{"compound": "Pb₂SSe", "space_group": "P4/nmm, tetragonal", "system": "(100) face, 4.3 Å thin film", "method": "DFT-LDA", "surface energy per unit area [J/m2]": 0.39}
{"compound": "TiNbC", "space_group": "P3m1, trigonal", "method": "SevenNet-l3i5 (machine-learned potential)", "remark": "doubtful: the cell is unstable against strain in DFT", "C44 [GPa]": 50.62}